Simulation summary

* α-cristobalite SiO2(101) with 4.9 NH2 per nm², etch step (*O)2SiF2 + HF(g) + H2O(g) → (*O)SiF3 + *OH + H2O(g) (HF breaking the Si-O back bond, with H2O as the proton's relay; once the site has reacted with 1 HF), 1.63 nm² cell: RPBE//r2SCAN+rVV10 (remark: not checked against measurements; the surface is metastable, as it has a lower form) coadsorption energy E_coads of both reactant molecules (negative = bound) -0.72 eV, energy of the separated products relative to the separated reactants 0.17 eV, reaction energy ΔE at the most favourable site found (isolated reactants to isolated products) -0.27 eV, E(adsorbed products) − E(separated reactants) -0.03 eV
* the gas-phase dissociative electron attachment e⁻ + VCpF → VCp + F⁻: r2SCAN-D4//ωB97X-D3(BJ) (remark: not checked against measurements) thermodynamic energy threshold E_thr at 0 K 3.41 eV